Calculated properties

Q: What does PET-OMat-S (machine-learned potential) give for Co2Ni4P3 (cobalt nickel phosphide) (space group Amm2, No. 38) (remark: doubtful: the cell and its end members may not have kept one structure)?
A: The energy of mixing ΔE_mix (reference states: Ni2P and Co2P, both in space group P-62m) is -1.716 meV per atom.

Task: estimate the LAK result for hexagonal CoNiP (space group P-62m) (remark: doubtful: it includes the strain energy of another functional's geometry).
Answer: energy of mixing ΔE_mix (reference states: Ni2P and Co2P, both in space group P-62m) 36.77 meV per atom